| Crystal | Symmetry | Theory | Remark | Magnetic moment [μB/atom] |
|---|---|---|---|---|
| Li2Hg2GePo5 | C2 | HSE06 | - | 0.00 |
| TiCuGa | P6_3/mmc | r2SCAN | the magnetic order is undecided | 0.00 |
| Ca3Tl8O4 | P-3m1 | r2SCAN | - | 0.00 |
| ThMnRh2 | Fm-3m | r2SCAN | - | 1.17 |
| ScTaTcCo | F-43m | r2SCAN | - | 0.00 |
| LiP3S2 | P-3m1 | r2SCAN | - | 0.00 |
| GaSbO4 | I41md | HSE06 | - | 0.00 |
| ScAl2Si2 | P-3m1 | PBEsol | - | 0.00 |
| HfB | Cmcm | r²SCAN+rVV10 | - | 0.00 |
| Li3BiZn2O6 | C2/m | r2SCAN | - | 0.00 |
| YCu3Al2 | Cmmm | r2SCAN | - | 0.00 |
| AcN | Fm-3m | r²SCAN+rVV10 | - | 0.00 |